First-principles data

Q: What does DFT (PBEsol) give for La4Cd3Ga (R-3m)?
A: The ΔH$_{f}$ is -0.4 eV/atom.

Task: estimate the r²SCAN+rVV10 result for Al$_{2}$CoRu (Cmmm).
Answer: ΔH$_{f}$ -0.6 eV/atom